| Compound | Case | Functional | Remark | 2D density of Hf(film)···Ir(electrode) close contacts [per nm²] | d_min(Hf_film–Ir_electrode) [Å] | avg. contact length, film Hf to electrode Ir [Å] |
|---|---|---|---|---|---|---|
| zero-bias MIM junction of FE Hf0.5Zr0.5O2(001) (Pca2_1) with Ir(110) on both sides | 8 cation planes thick, ordered alloy, fcc Ir strained to fit the film, abrupt single-domain model, polarization counted from cubic fluorite, at the interface that the polarization points away from | r2SCAN+rVV10 | not checked against measurements | 7.6 | 2.99 | 3.37 |